Computed values

When tetragonal MgCd2Te3 (I-4m2) is calculated with PBE+D3, the formation energy per atom is -0.55 eV per atom.
We ran PBE+D3 on rhombohedral Al4PN3 (R3m) and found that its formation energy per atom is -1.06 eV per atom.